First-principles data

* TiNiCuAl (P63mc): EAM (force field) mean atomic volume 15.1 A^3/atom
* tetragonal BaTa$_{2}$P$_{2}$ (I4/mmm, tetragonal): r2SCAN ρ(300 K) 24.2 micro-ohm cm
* MoRu3 (Pmm2): LDA (remark: doubtful: it includes the strain energy of another functional's geometry) energy difference ΔE with respect to the P63/mmc phase 36.51 meV/atom
* monoclinic Mo$_{2}$SiGe (P2/m, monoclinic): PET-OMAD-S (machine-learned potential) (remark: without LO-TO splitting) highest-frequency Γ mode without LO–TO splitting 385 cm⁻¹
* tetragonal InB$_{4}$PSb$_{4}$ (I$\bar{4}$, tetragonal): PBEsol mean atomic volume 18.7 A^3/atom
* MoZn7 (Fm-3m): HSE06 computed bandgap 0.00 eV
* BiSbAlS4Br (Cm), -1.6% biaxial strain in the (001) plane: r2SCAN+D3(BJ)-ATM strain energy E$_{s}$ 3.564 meV/atom, mean in-plane normal stress in the tension-positive convention -1.514 GPa
* RbBrF (I4/mmm): PBEsol Debye temperature from elastic constants 166.4 K
* TlLaHgBr6 (P312), at 1 GPa: HSE06 computed bandgap 2.89 eV
* tetragonal K$_{2}$LiOCl (P4/mmm, tetragonal): rSCAN computed minimum direct band gap 2.999 eV
* tetragonal In$_{4}$BiSb$_{3}$ (I4mm, tetragonal), pressurized to 1.5 GPa: r2SCAN (remark: without LO-TO splitting) highest-frequency Γ mode without LO–TO splitting 157 cm⁻¹
* cubic Mg$_{2}$RuH$_{6}$ (Fm$\bar{3}$m, cubic): BLYP (remark: without LO-TO splitting) highest-frequency Γ mode without LO–TO splitting 1984 cm⁻¹
* Cd2SeS (Cmmm): r2SCAN+D4 total (electronic + ionic) dielectric constant 8.8
* Cu3Au-type Ni$_{3}$Sn, uniaxially strained by +0.8% along [001]: PET-OMAD-S (machine-learned potential) (remark: without LO-TO splitting) highest-frequency Γ mode without LO–TO splitting 257 cm⁻¹
* spinel ZnGa2O4 (Fd-3m), -0.5% uniaxial strain along [111]: LC-ωPBE computed bandgap 9.89 eV
* orthorhombic lanthanum nickel dicarbide (Amm2, orthorhombic): r2SCAN mean atomic volume 13.9 A^3/atom
* MgAg2Te2 (P-3m1): AM05 harmonic average of the effective mass of holes over crystal directions 0.472 m_0
* VZnSe2 (P-4m2): vdW-DF-C09 total magnetic moment per atom 0.00 Bohr magnetons per atom
* Pb7Ge4Si (P3m1), on the lattice of Sn7Ge4Si: r2SCAN (remark: without LO-TO splitting) highest-frequency Γ mode without LO–TO splitting 285 cm⁻¹
* tetragonal LaPtNAs (P4/nmm, tetragonal): BEEF-vdW density of electronic states g(E) within roughly 0.2 eV on either side of the Fermi level 0.458 states/eV per atom
* monoclinic Bi$_{4}$Te$_{4}$SeS (P2/m, monoclinic): SCAN+rVV10 (remark: doubtful: the gap is so narrow that the bands may be inverted) electron effective mass m* 0.08 m_0
* orthorhombic Cs$_{4}$Na$_{2}$Li$_{2}$Te$_{3}$Se (Fmm2, orthorhombic): PET-OMat-S (machine-learned potential) bulk modulus B 14 GPa
* TiBaN2 (No. 122): PET-MAD-S 1.6 (machine-learned potential) elastic stiffness c44 24.24 GPa, Poisson's ratio (Voigt–Reuss–Hill average) 0.376, polycrystalline longitudinal elastic wave velocity v$_{l}$ 5.134 km/s, transverse wave speed c$_{T}$ in a polycrystalline solid 2.292 km/s, Debye temperature from elastic constants 299.6 K
* cubic AlPdNiIn (F$\bar{4}$3m, cubic): SOGGA11 ΔH$_{f}$ -0.45 eV atom⁻¹
* tetragonal Al$_{5}$P$_{4}$As (I$\bar{4}$, tetragonal): r2SCAN harmonic average of the effective mass of holes over crystal directions 0.347 m_0
* monoclinic Cs$_{3}$RbAu$_{2}$P$_{2}$ (Pm, monoclinic): HSE06 computed minimum direct band gap 1.391 eV, harmonic average of the effective mass of holes over crystal directions 0.988 m_0, shear modulus (VRH average) 5.29 GPa, VRH Young's modulus 14.43 GPa, Poisson's ratio (Voigt–Reuss–Hill average) 0.364, polycrystalline longitudinal elastic wave velocity v$_{l}$ 2.104 km/s
* Pd2CuAu (P4/mmm): HSE06 (remark: doubtful: it relaxed to a cell whose proportions differ from the given one's by over 8%) ΔH$_{f}$ -0.17 eV atom⁻¹
* tetragonal TaVNi$_{2}$Al$_{2}$ (P$\bar{4}$m2, tetragonal): r2SCAN (remark: doubtful: the gap is so narrow that the bands may be crossed or inverted) computed minimum direct band gap 0.095 eV
* tetragonal Sr$_{2}$TiSnO$_{6}$ (I4/m, tetragonal): PBEsol total (electronic + ionic) dielectric constant 30.8
* rhombohedral MoV$_{2}$C$_{2}$ (R$\bar{3}$m, rhombohedral): PBEsol ρ(300 K) 30.9 micro-ohm cm
* triclinic Ga$_{3}$As$_{3}$Te$_{4}$Se$_{2}$ (P$\bar{1}$, triclinic): r2SCAN bulk modulus B 40 GPa
* rhombohedral GaAl$_{6}$Sb$_{7}$ (R3m, rhombohedral): PET-OMat-S (machine-learned potential) (remark: without LO-TO splitting) highest-frequency Γ mode without LO–TO splitting 319 cm⁻¹